DFT results

| Formula | Symmetry | Theory | E_f [eV atom⁻¹] |
|---|---|---|---|
| CsRbNiCl5 | Imm2 | DFT-PBEsol | -1.34 |